DFT results

According to PBE0@PBE, ordered Hf0.25Zr0.75O2 (P-4m2) has a calculated smallest direct gap of 6.865 eV.